Simulation summary

When tin(IV) oxide (P3₂21, no. 154) is calculated with MACE-MPA-0 (machine-learned potential), the E − E_rutile is 341.0 meV/atom.
We ran PBE+U on titanium(IV) oxide (P3₁21, no. 152) (remark: doubtful: it includes the strain energy of another functional's geometry) and found that its E − E_rutile is 51.26 meV/atom.
We ran MS2 on fluorite-type germanium(IV) oxide (remark: doubtful: it includes the strain energy of another functional's geometry) and found that its E − E_rutile is 710.4 meV/atom.
When magnesium dihydride (Pnma, no. 62) is calculated with LDA (VWN) (remark: doubtful: it includes the strain energy of another functional's geometry), the E − E_rutile is 46.70 meV/atom.